Calculated properties

Compound & Space group & Case & Functional & Result \\
\hline
ramsdellite TiO2 & Pnma & (101) surface, ending in O over TiO & r²SCAN & isotropic surface stress f (tensile positive) -0.4 N/m \\
rhombohedral barium hexafluorostannate(11$\bar{2}$0) surface & R$\bar{3}$, #148 & outermost layer F, subsurface F, F and BaSn, from the bulk band edges & r²SCAN & IP 9.98 eV \\